Simulation summary

Compound  Space group  Case  Theory  Specific surface energy [J/m^2]  observed
VS  P63/mmc  (10-11) surface  r²SCAN  1.35  -
hafnium nitride Hf11N12  R-3m  (10-11)-oriented surface  r²SCAN  1.97  -
MnIr2 intermetallic  P-3m1  (0001)-oriented surface  r²SCAN  1.85  -
TcMn4OsZn2C  Pmmm  (001) surface  r²SCAN  1.57  -
FeCo4SiB2  I4/mcm  (101) surface  r²SCAN  2.42  -
sodium iron arsenide Na3FeAs2  Ibam  (010)-oriented surface  r²SCAN  0.32  -
Al3BC3(10-10) slab  P63/mmc  -  r²SCAN  1.67  -
hafnium oxide Hf3O  R-3c  (11-20)-oriented surface  GGA-PBEsol  2.12  -
Si3N4  Imma  (120) surface  r²SCAN  2.34  Si3N4 (phase not stated): mean surface energy = 1.8 J/m² (clean powder)
TaMnFe3Ge  P63mc  (11-21) surface  r²SCAN+rVV10  2.68  -
cobalt tantalum oxide CoTa2O7  I-4m2  (001)-oriented surface  r²SCAN  0.69  -
niobium vanadium germanide Nb6VGe  Pm-3  (210)-oriented surface  r²SCAN  2.39  -
calcium cobalt bismuth nitride Ca8CoBi3N3  P4/mmm  (101)-oriented surface  r²SCAN+rVV10  1.11  -
ordered HfTe0.5Se0.5(10-10) slab  P-6m2  -  r²SCAN  1.24  -
chromium iron phosphide Cr2FeP3  Pnma  (010)-oriented surface  r²SCAN  1.69  -
sodium copper antimonide Na2CuSb  Cmcm  (110)-oriented surface  r²SCAN  0.39  -